DFT results

## bare CoSi2(111), ending in a Si-Co-Si trilayer, Se atom (bonded to 2 H, and to Co of the surface) of intact adsorbed H2Se, coverage 0.91 per nm²
r2SCAN+rVV10 results
remark: at best metastable, as a reacted form is lower
bond length Se-H: 1.49 Å
bond length Se-Co (to the surface): 2.38 Å
height above the adsorbate-free surface's top heavy atom: 2.0 Å